scalar-relativistic r2SCAN predicts that an isolated H⁰–K⁰ atom pair (lowest state found, positive when the dipole vector (− to +) points toward K) has a dipole at 0.05 Å internuclear separation of 0.44 D, a dipole at 0.07 Å internuclear separation of 0.70 D, a dipole at 0.1 Å internuclear separation of 0.91 D, a dipole at 0.125 Å internuclear separation of 0.86 D, a dipole at 0.15 Å internuclear separation of 0.68 D and a dipole at 0.2 Å internuclear separation of -0.14 D.

ωB97X-D3(BJ) predicts that gaseous Cu(OOH) has a dipole moment μ of 4.51 D.

scalar-relativistic r2SCAN gives an isolated Se⁰–Pd⁰ atom pair (lowest state found, positive when the dipole vector (− to +) points toward Pd) a dipole at 0.8 Å internuclear separation of -1.19 D, a dipole at 0.9 Å internuclear separation of 0.54 D, a dipole at 1 Å internuclear separation of -0.83 D, a dipole at 1.1 Å internuclear separation of -0.13 D, a dipole at 1.2 Å internuclear separation of -0.36 D and a dipole at 1.3 Å internuclear separation of 0.26 D.

PBE0-D3(BJ) predicts that gaseous Si(SH)4 has an electric dipole moment of 0.01 D, an energy of the highest-lying occupied molecular orbital of -7.63 eV, a calculated E_gap (HOMO-LUMO) of 6.94 eV, a zero-point vibrational energy (ZPVE) of 104.8 kJ mol⁻¹, a standard absolute molar entropy, 298 K of 391 J/(mol K) and a strongest IR band position (harmonic) of 549 1/cm.

PBE0-D3(BJ) gives gaseous VEt4 an electric dipole moment of 0.01 D, an energy of the highest-lying occupied molecular orbital of -6.05 eV, a calculated E_gap (HOMO-LUMO) of 4.31 eV, a zero-point vibrational energy (ZPVE) of 664.3 kJ mol⁻¹, a standard absolute molar entropy, 298 K of 533 J/(mol K) and a strongest IR band position (harmonic) of 3022 1/cm.

ωB97M-V without VV10//ωB97X-D3(BJ) predicts that gaseous SnH(vinyl) (name: hydrido(vinyl)tin) has a μ of 0.76 D.

ωB97X-D3(BJ) predicts that gaseous IrH2Cl(CO)2 has a dipole moment μ of 3.16 D.

ωB97M-V without VV10//ωB97X-D3(BJ) gives gaseous AlHFCl (name: chlorofluorohydridoaluminium) a μ of 1.27 D.

ωB97M-V without VV10//ωB97X-D3(BJ) gives gaseous InClBr (name: bromochloroindium) a μ of 2.46 D.

ωB97M-V without VV10//ωB97X-D3(BJ) predicts that gaseous Cu(O2CH)2 (name: bis(formato)copper) has a μ of 0.00 D.

ωB97M-V without VV10//ωB97X-D3(BJ) gives gaseous SeH(SH) (name: hydrido(sulfanyl)selenium) a μ of 0.97 D.

scalar-relativistic r2SCAN gives an isolated pair of neutral Si and P atoms (lowest electronic state found, positive if the P end is positive) a dipole at 0.4 Å internuclear separation of 0.11 D, a dipole at 0.45 Å internuclear separation of -0.40 D, a dipole at 0.5 Å internuclear separation of -0.14 D, a dipole at 0.6 Å internuclear separation of -0.13 D, a dipole at 0.7 Å internuclear separation of -0.08 D and a dipole at 0.8 Å internuclear separation of 0.00 D.

scalar-relativistic r2SCAN gives an isolated Nb⁰–Ta⁰ atom pair (lowest state found, positive when the dipole vector (− to +) points toward Ta) a dipole at 1.4 Å internuclear separation of -0.06 D, a dipole at 1.5 Å internuclear separation of 0.02 D, a dipole at 1.6 Å internuclear separation of -2.20 D, a dipole at 1.8 Å internuclear separation of -1.98 D and a dipole at 2 Å internuclear separation of -1.98 D.

ωB97M-V without VV10//ωB97X-D3(BJ) gives gaseous ZnEt(SiMe3) (name: ethyl(trimethylsilyl)zinc) a μ of 0.36 D.

ωB97M-V without VV10//ωB97X-D3(BJ) predicts that gaseous Ti(OEt)4 (name: tetraethoxotitanium) has a μ of 0.60 D.

ωB97M-V without VV10//ωB97X-D3(BJ) predicts that gaseous ReH2 (name: rhenium dihydride) (remark: a ground state's spin is unsure) has a μ of 0.87 D.